Simulation summary

TiTa6V12WS38 (P-3), (0001) surface by r2SCAN meta-GGA → r2SCAN molecular adsorption energy of CH4 -0.47 eV
CaY2O4 (calcium yttrium oxide) (Cmcm), (130) surface plane by r2SCAN meta-GGA → r2SCAN molecular adsorption energy of CH4 -0.19 eV
Sc3Ti2Si3 (P63/mcm), (10-10) surface by r2SCAN meta-GGA → r2SCAN molecular adsorption energy of CH4 -0.22 eV
Sr7Ta2O12 (R32), (01-12) surface by r2SCAN meta-GGA → r2SCAN molecular adsorption energy of CH4 -0.24 eV
La-Ru compound La3Ru (Pnma), (010) surface plane by r2SCAN meta-GGA → r2SCAN molecular adsorption energy of CH4 -0.10 eV
Sr4ThB10C10 (P4/m), (001) surface plane by r2SCAN meta-GGA → r2SCAN molecular adsorption energy of CH4 -0.09 eV
K2ZnO2 (I4/mmm), (110) surface by r2SCAN meta-GGA → r2SCAN molecular adsorption energy of CH4 -0.12 eV
Ag2HgGeTe3Se (Cm), (010) surface plane by r2SCAN meta-GGA → r2SCAN molecular adsorption energy of CH4 -0.11 eV
Ce-Cu-Ag compound CeCu4Ag (F-43m), (111) surface plane by r2SCAN meta-GGA → r2SCAN molecular adsorption energy of CH4 -0.23 eV
ordered Mg0.25Zn0.75O (Pmc21), (010) surface plane by r2SCAN meta-GGA → r2SCAN molecular adsorption energy of CH4 -0.17 eV
Ca2InThTe4 (calcium indium thorium telluride) (I4/mmm), (100) surface plane by r2SCAN meta-GGA → r2SCAN molecular adsorption energy of CH4 -0.20 eV
NbGaSb (niobium gallium antimonide) (P4/nmm), (100) surface plane by r2SCAN meta-GGA → r2SCAN molecular adsorption energy of CH4 -0.30 eV
Rh-Bi compound Rh3Bi4 (C2/m), (001) surface plane by r2SCAN meta-GGA → r2SCAN molecular adsorption energy of CH4 -0.07 eV
Co3NiAlSi3 (cobalt nickel aluminum silicide) (P1), (021) surface plane by r2SCAN meta-GGA → r2SCAN molecular adsorption energy of CH4 -0.19 eV
Zn2Ti3O8 (P4332), (110) surface by r2SCAN meta-GGA → r2SCAN molecular adsorption energy of CH4 -0.26 eV
bixbyite neodymium sesquioxide, (110) surface plane by r2SCAN meta-GGA → r2SCAN molecular adsorption energy of CH4 -0.35 eV
Y-Ni-Sn compound Y3NiSn2 (Pnma), (101) surface plane by r2SCAN meta-GGA → r2SCAN molecular adsorption energy of CH4 -0.22 eV
TaNbSi (tantalum niobium silicide) (Pnma), (210) surface plane by r2SCAN meta-GGA → r2SCAN molecular adsorption energy of CH4 -0.19 eV
Ta27Fe24Si (tantalum iron silicide) (R-3m), (0001) surface plane by r2SCAN meta-GGA → r2SCAN molecular adsorption energy of CH4 -0.27 eV
ScTcN2 (Pnma), (103) surface by r2SCAN meta-GGA → r2SCAN molecular adsorption energy of CH4 -0.20 eV
Y12Co5Al (Immm), (010) surface by r2SCAN meta-GGA → r2SCAN molecular adsorption energy of CH4 -0.13 eV
Ba4Zn5As4O3 (C2221), (021) surface plane by r2SCAN meta-GGA → r2SCAN molecular adsorption energy of CH4 -0.17 eV
La-Bi compound La5Bi3 (P63/mcm), (0001) surface plane by r2SCAN meta-GGA → r2SCAN molecular adsorption energy of CH4 -0.16 eV
BaAc2O4 (barium actinium oxide) (Cmcm), (130) surface plane by r2SCAN meta-GGA → r2SCAN molecular adsorption energy of CH4 -0.14 eV